* cubic In₄Sb₃Bi in P4̄3m, No. 215, (001) in-plane biaxial strain of +3%: BEEF-vdW (remark: without LO-TO splitting) highest Γ-point phonon frequency 147 cm^-1